DFT results

Task: estimate the LDA result for NiSi2 (Fm-3m) (-0.75% biaxial strain in the (001) plane) (remark: without LO-TO splitting).
Answer: highest-frequency Γ mode without LO–TO splitting 345 cm⁻¹